Simulation summary

With optB88-vdW//rev-vdW-DF2, we obtain for N$_2$O on Ru(0001) precovered with C10H14 (p-cymene) at 0.6 per nm² (1.59 nm² cell, cymene: p-cymene) (remark: the same calculation in rev-vdW-DF2 missed its lab check on clean surfaces) a binding energy to the surface (negative if bound) of -1.31 eV.